Compound	Space group	Case	Functional	Remark	Result
W/TaN/W trilayer of bcc W(110) and Ta-terminated rock-salt TaN(111), 7 atomic planes thick	-	stack listed bottom to top, 6:5:6 surface unit cells, maximum strain 1.3%, twist between close-packed rows of successive crystals 19° then 19°	r2SCAN	an idealized interface	net Bader charge per area of the lower W -2.6 e/nm²; net Bader charge per area of the TaN 5.2 e/nm²; net Bader charge per area of the upper W -2.6 e/nm²
amorphous oxide with a metal composition of In:Ga:Zn = 1:2:1	-	In atom (bonded to 6 O; 3.61 Å from the defect) at an O vacancy holding two H (charge +2; as one H on metal and a hydroxyl; the missing O was bonded to 1 Ga and 3 Zn; nearest metals Zn at 1.8 Å, Zn at 1.9 Å, Zn at 2.1 Å, Ga at 2.4 Å and In at 3.4 Å)	r2SCAN	such values missed their lab check, which had only other elements; a learned potential made the glass	quadrupole coupling C_Q of ¹¹⁵In -203 MHz; field-gradient asymmetry η 0.89
co-substituted antipolar Pbca-ZrO2 with Al at a cation fraction of 12.5% and F at an anion fraction of 6.25%	-	cell and ions relaxed to zero stress, single Zr28Al4O60F4 SQS cell	LDA	not checked against measurements; the polar phase is strongly distorted; a more distorted form of the stress-free polar phase is lower	energy relative to the polar Pca21 phase 0.7 meV per formula unit
a free-standing (001) film of 2 cation layers cut from α-PbO2-type (Pbcn) GeO2	-	indexed on a 4.3 × 5.3 × 4.8 Å cell, bare	LDA on r2SCAN+rVV10 geometries	not checked against measurements	energy of the crystal that it was cut from relative to the bulk rutile (P42/mnm) phase 91.3 meV per cation
5-layer stack of H-MoTe2 in AbA BcB CaC AbA BcB stacking	-	stacking sequence read from the bottom up, capital letters denote anions	r2SCAN+rVV10	not checked against measurements	calculated band gap 0.95 eV
gaseous ZrEt	-	name: ethylzirconium	CCSD(T)//ωB97X-D3(BJ)	not checked against measurements; a ground state's spin is unsure	vertical ionization energy 6.20 eV; adiabatic ionization energy (the cation is rearranged) 5.97 eV; vertical electron affinity 0.56 eV; adiabatic electron affinity 0.65 eV
amorphous InGaZnO4 of low density (4.75 g/cm³)	-	Zn atom (bonded to 3 O; 3.86 Å from the defect) at an O vacancy (charge 0; the missing O was bonded to 1 In, 1 Ga and 1 Zn; nearest metals In at 1.5 Å, Zn at 1.7 Å, Ga at 2.7 Å, Zn at 2.9 Å and Zn at 3.5 Å)	r2SCAN	such values missed their lab check; a learned potential made the glass; includes a lasting rearrangement of the glass	quadrupole coupling C_Q of ⁶⁷Zn 57.8 MHz; field-gradient asymmetry η 0.07
gaseous Co(OMe)	-	name: methoxocobalt	ωB97M-V//ωB97X-D3(BJ)	not checked against measurements; a ground state's spin is unsure; spin-contaminated	adiabatic ionization energy 7.67 eV; vertical electron affinity 1.04 eV; adiabatic electron affinity 1.15 eV
amorphous Si3N4 surface with 4.3 NH2 and 4.3 NH groups per nm²	-	Si atom (bonded to 2 H and 2 Cl, and to N of the surface) of intact adsorbed SiH2Cl2, adsorbed at a surface density of 0.86 × 10¹⁴ per cm²	HSE06 ΔSCF on r2SCAN+rVV10 geometries	its lab check passed, but had no case like this; one small patch, and a learned potential made the glass; the surface is metastable, as it has a lower form	core-level Si 2p3/2 binding energy (from the vacuum level of the adsorbate-free surface, calibrated to one measured line) 105.97 eV; core-level Si 2p3/2 binding-energy shift (relative to the substrate's own line) 0.71 eV
CH3OH(ads) → CH3(ads) + OH(ads) on Co(0001)	-	-	harmonic transition-state theory on r2SCAN+rVV10//rev-vdW-DF2	the same calculation in rev-vdW-DF2 missed its lab check on barriers; the path may rise further; a lower path, on which other bonds change too, may exist; only an estimate, as no saddle converged	log10 of the forward rate constant in s⁻¹ (200 °C) 3.7; log10 of the forward rate constant in s⁻¹ (300 °C) 5.0; log10 of the forward rate constant in s⁻¹ (400 °C) 6.0; log10 of the backward rate constant in s⁻¹ (300 °C, per site at unit coverages) -6.4; log10 of the reaction probability per collision from the gas (300 °C) -5.1
gas-phase reaction InMe2(OSiH3) → InMe2 + OSiH3	-	-	ωB97M-V//PBE0-D3(BJ)	not checked against measurements	bond dissociation enthalpy at 298 K 417.2 kJ/mol; Gibbs energy of reaction at 298 K and 1 bar 371 kJ/mol; Gibbs energy of reaction at 500 K and 1 bar 337 kJ/mol; Gibbs energy of reaction at 700 K and 1 bar 302 kJ/mol
zincblende Al0.75Sc0.25N with 18.8% Hf and 6.25% charge-compensating vacancies on the cation sublattice	-	cell and ions relaxed to zero stress, single Al24Sc12Hf9N48 SQS cell	r2SCAN+rVV10	not checked against measurements	lattice constant a 4.599 Å
wurtzite GaN with 4.17% Ca and 4.17% Ti on the cation sublattice	-	unstressed, one Ga44Ca2Ti2N48 SQS, +P to −P along the lowest unconstrained path located, 48 f.u. switched	HSE06 on r2SCAN+rVV10 geometries	not checked against measurements	switching barrier 98.3 meV per formula unit
Ru/o-Hf0.5Zr0.5O2/Ru stack in short circuit ((111)-oriented Pca2_1 film, (0001)-oriented metal)	-	6 cation planes thick, ordered alloy, hcp Ru strained to fit the film, abrupt single-domain model, polarization counted from cubic fluorite, with 1/2 O added and 1/2 H added for each outermost cation at its top interface, polarized toward the top interface	r2SCAN+rVV10	not checked against measurements; the film became distorted at an interface	shift of the top interface's electron barrier from the stoichiometric interface's 0.60 eV
YZn12	I4/mmm	r2SCAN structure	LAK	-	ballistic conductance per area (across the (001) plane) 0.590 ×10¹⁵ S/m²; ballistic conductance per area (across the (100) plane) 0.375 ×10¹⁵ S/m²; ballistic conductance per area (across the (110) plane) 0.397 ×10¹⁵ S/m²; ballistic conductance per area (across the (101) plane) 0.549 ×10¹⁵ S/m²; ballistic conductance per area (across the (111) plane) 0.520 ×10¹⁵ S/m²
[ZrF(OH)(H2O)6]²⁺ + HF ⇌ [ZrF2(H2O)6]²⁺ + H2O in water	-	-	DLPNO-CCSD(T)/CBS//B3LYP-D4 plus ωB97M-V/SMD solvation with no outer waters	not checked against measurements, and ωB97M-V/SMD's mean absolute error on binding constants is 8.1 log units	log10 of the equilibrium constant at 25 °C 9.1